{"formula": "Cs2NaBAs2", "sg": "C2/m", "xc": "r2SCAN+rVV10", "electron effective mass at 9° from [10−1] [m0]": 0.38, "electron effective mass at 9° from [101] [m0]": 0.68, "b-axis electron effective mass [m0]": 1.0}
{"formula": "SrCaSe2", "sg": "P63/mmc", "xc": "r2SCAN+rVV10", "m_e* in the ab plane [m0]": 0.54, "electron effective mass along the c axis [m0]": 0.41}